Q: What does DFT (r2SCAN) give for Ba4Ag3Al (Pmm2)?
A: The ρ_calc is 5.078 g/cm3, the mean NN distance is 3.145 Å, the unit cell dimension a is 4.820 Å, the b is 4.932 Å, the c lattice constant is 12.38 Å and the average nearest-neighbor distance around Ag (CN = 2) is 2.873 Å.

Q: What does DFT (r2SCAN) give for H2Al2TeSeO10 (C2)?
A: The ρ_calc is 4.003 g/cm3, the mean NN distance is 1.555 Å, the unit cell dimension a is 7.464 Å, the b is 7.429 Å, the c lattice constant is 7.247 Å and the lattice angle β of the conventional cell is 119.3 degrees.